First-principles data

[HSE06 (partly with r²SCAN force constants) + T-matrix and Boltzmann transport] diamond-cubic germanium in Fd-3m, substitutional Mn dopant (Mn_Ge), neutral charge state, spin moment 3 μB, defect density 1×10²⁰ cm⁻³ (remark: the same calculation in r2SCAN missed its lab check; leaves out scattering by the defect's spin or reorientation; from a small supercell, whose images affect the defect strongly): average mass-only phonon-defect scattering rate at 0.5 THz = 0.00062 ns⁻¹, average mass-only phonon-defect scattering rate at 1 THz = 0.011 ns⁻¹, average mass-only phonon-defect scattering rate at 1.5 THz = 0.070 ns⁻¹, average mass-only phonon-defect scattering rate at 2 THz = 0.52 ns⁻¹, average mass-only phonon-defect scattering rate at 3 THz = 2.4 ns⁻¹, average mass-only phonon-defect scattering rate at 4 THz = 1.8 ns⁻¹
[r²SCAN + T-matrix and Boltzmann transport] IGZO (ZnInGaO4) in R3m, Pt-on-Ga substitution (Pt_Ga), modeled as ordered, uncharged defects at 1E20/cm³, 1 unpaired e⁻ each (remark: this method missed its lab check; leaves out scattering by the defect's spin or reorientation; the real, disordered material conducts heat much less well): average mass-only phonon-defect scattering rate at 0.5 THz = 0.020 ns⁻¹, average mass-only phonon-defect scattering rate at 1 THz = 0.36 ns⁻¹, average mass-only phonon-defect scattering rate at 1.5 THz = 2.6 ns⁻¹, average mass-only phonon-defect scattering rate at 2 THz = 9.2 ns⁻¹, average mass-only phonon-defect scattering rate at 3 THz = 19 ns⁻¹, average mass-only phonon-defect scattering rate at 4 THz = 43 ns⁻¹
[HSE06 (partly with r²SCAN force constants) + T-matrix and Boltzmann transport] α-Ga2O3 in R-3c, Cl on O's site, charge +1, no free-carrier scattering, 1e20 defects/cm³ (remark: the same calculation in r2SCAN missed its lab check on dopants that give free carriers): average mass-only phonon-defect scattering rate at 1.5 THz = 0.018 ns⁻¹, average mass-only phonon-defect scattering rate at 2 THz = 0.056 ns⁻¹, average mass-only phonon-defect scattering rate at 3 THz = 0.28 ns⁻¹, average mass-only phonon-defect scattering rate at 4 THz = 0.60 ns⁻¹, average mass-only phonon-defect scattering rate at 6 THz = 0.88 ns⁻¹, average mass-only phonon-defect scattering rate at 8 THz = 12 ns⁻¹
[PBEsol (partly with r²SCAN force constants) + T-matrix and Boltzmann transport] wurtzite beryllium monoxide in P6_3mc, Ga-on-Be substitution (Ga_Be), N_defect = 1e20 cm^-3, charge state -1, free-carrier scattering omitted (remark: the same calculation in r2SCAN missed its lab check on dopants that give free carriers): average mass-only phonon-defect scattering rate at 3 THz = 4.3 ns⁻¹, average mass-only phonon-defect scattering rate at 4 THz = 26 ns⁻¹, average mass-only phonon-defect scattering rate at 6 THz = 360 ns⁻¹, average mass-only phonon-defect scattering rate at 8 THz = 92 ns⁻¹, average mass-only phonon-defect scattering rate at 12 THz = 56 ns⁻¹, average mass-only phonon-defect scattering rate at 16 THz = 74 ns⁻¹
[HSE06 (partly with r²SCAN force constants) + T-matrix and Boltzmann transport] diamond (carbon), substitutional Ca dopant (Ca_C), defect charge +2, spin moment 2 μB, concentration 1·10²⁰ cm⁻³, neglecting scattering by free electrons and holes (remark: the same calculation in r2SCAN missed its lab check on dopants that give free carriers; leaves out scattering by the defect's spin or reorientation; rough, as its spin state depends on the k-points): average mass-only phonon-defect scattering rate at 4 THz = 0.25 ns⁻¹, average mass-only phonon-defect scattering rate at 6 THz = 1.6 ns⁻¹, average mass-only phonon-defect scattering rate at 8 THz = 7.5 ns⁻¹, average mass-only phonon-defect scattering rate at 12 THz = 140 ns⁻¹, average mass-only phonon-defect scattering rate at 16 THz = 130 ns⁻¹, average mass-only phonon-defect scattering rate at 24 THz = 69 ns⁻¹
[PBEsol (partly with r²SCAN force constants) + T-matrix and Boltzmann transport] c-boron nitride, Zr-on-B substitution (Zr_B), charge 0, 1 unpaired e⁻, defect conc. 1E20/cm³ (remark: the same calculation in r2SCAN missed its lab check; leaves out scattering by the defect's spin or reorientation; from a small supercell, whose images affect the defect strongly; the force constants are rough; sensitive to a small gap between the defect's levels): average mass-only phonon-defect scattering rate at 3 THz = 1.3 ns⁻¹, average mass-only phonon-defect scattering rate at 4 THz = 6.0 ns⁻¹, average mass-only phonon-defect scattering rate at 6 THz = 130 ns⁻¹, average mass-only phonon-defect scattering rate at 8 THz = 520 ns⁻¹, average mass-only phonon-defect scattering rate at 12 THz = 78 ns⁻¹, average mass-only phonon-defect scattering rate at 16 THz = 63 ns⁻¹
[HSE06 (partly with r²SCAN force constants) + T-matrix and Boltzmann transport] beta-Si3N4 in P63/m, Ga on Si's site, neutral, 1 unpaired electron, 1e20 defects/cm³ (remark: the same calculation in r2SCAN missed its lab check; leaves out scattering by the defect's spin or reorientation; this method makes the pure crystal's conductivity far too high): average mass-only phonon-defect scattering rate at 2 THz = 0.32 ns⁻¹, average mass-only phonon-defect scattering rate at 3 THz = 2.5 ns⁻¹, average mass-only phonon-defect scattering rate at 4 THz = 7.7 ns⁻¹, average mass-only phonon-defect scattering rate at 6 THz = 74 ns⁻¹, average mass-only phonon-defect scattering rate at 8 THz = 71 ns⁻¹, average mass-only phonon-defect scattering rate at 12 THz = 48 ns⁻¹
[r²SCAN + T-matrix and Boltzmann transport] zinc-blende InP in F-43m, As on In's site, charge +1, 1 unpaired electron, no free-carrier scattering, 1e20 defects/cm³ (remark: this method missed its lab check on dopants that give free carriers; leaves out scattering by the defect's spin or reorientation): average mass-only phonon-defect scattering rate at 0.5 THz = 0.0062 ns⁻¹, average mass-only phonon-defect scattering rate at 1 THz = 0.13 ns⁻¹, average mass-only phonon-defect scattering rate at 1.5 THz = 1.1 ns⁻¹, average mass-only phonon-defect scattering rate at 2 THz = 8.3 ns⁻¹, average mass-only phonon-defect scattering rate at 3 THz = 36 ns⁻¹
[r²SCAN + T-matrix and Boltzmann transport] rutile tin(IV) oxide, Cu-on-Sn substitution (Cu_Sn), defect charge -1, spin moment 2 μB, concentration 1·10²⁰ cm⁻³, neglecting scattering by free electrons and holes (remark: this method missed its lab check on dopants that give free carriers; leaves out scattering by the defect's spin or reorientation): average mass-only phonon-defect scattering rate at 1.5 THz = 0.17 ns⁻¹, average mass-only phonon-defect scattering rate at 2 THz = 0.57 ns⁻¹, average mass-only phonon-defect scattering rate at 3 THz = 3.8 ns⁻¹, average mass-only phonon-defect scattering rate at 4 THz = 20 ns⁻¹, average mass-only phonon-defect scattering rate at 6 THz = 36 ns⁻¹, average mass-only phonon-defect scattering rate at 8 THz = 30 ns⁻¹
[HSE06 (partly with r²SCAN force constants) + T-matrix and Boltzmann transport] zinc-blende GeSi in F-43m, Co on Si's site, ordered model, neutral, 1 unpaired electron, 1e20 defects/cm³ (remark: the same calculation in r2SCAN missed its lab check; leaves out scattering by the defect's spin or reorientation; rough, as its electronic state depends on the k-points; the real, disordered material conducts heat much less well): average mass-only phonon-defect scattering rate at 0.5 THz = 0.0017 ns⁻¹, average mass-only phonon-defect scattering rate at 1 THz = 0.030 ns⁻¹, average mass-only phonon-defect scattering rate at 1.5 THz = 0.19 ns⁻¹, average mass-only phonon-defect scattering rate at 2 THz = 0.92 ns⁻¹, average mass-only phonon-defect scattering rate at 3 THz = 11 ns⁻¹, average mass-only phonon-defect scattering rate at 4 THz = 6.5 ns⁻¹
[HSE06 (partly with r²SCAN force constants) + T-matrix and Boltzmann transport] sphalerite zinc monoselenide, As-on-Se substitution (As_Se), N_defect = 1e20 cm^-3, charge state -1, free-carrier scattering omitted (remark: the same calculation in r2SCAN missed its lab check on dopants that give free carriers; the change in the bonds probably reaches beyond the atoms calculated): average mass-only phonon-defect scattering rate at 0.5 THz = 7e-05 ns⁻¹, average mass-only phonon-defect scattering rate at 1 THz = 0.0014 ns⁻¹, average mass-only phonon-defect scattering rate at 1.5 THz = 0.011 ns⁻¹, average mass-only phonon-defect scattering rate at 2 THz = 0.055 ns⁻¹, average mass-only phonon-defect scattering rate at 3 THz = 0.056 ns⁻¹